Calculated properties

With RPBE ΔSCF on r²SCAN+rVV10 geometries, we obtain for a surface Co atom (bonded to 9 Co, and to 2 N of the adsorbate; level with the adsorbate-free surface's top heavy atom) beside intact adsorbed N2O on bare Co(0001) (coverage 1.19 per nm²) (remark: its calibration, in a metal, may not carry over; at best metastable, as a reacted form is lower; about the mean of a spin-split line) a Co 2p3/2 core-level binding energy relative to EF (calibrated against one experimental peak) of 778.15 eV.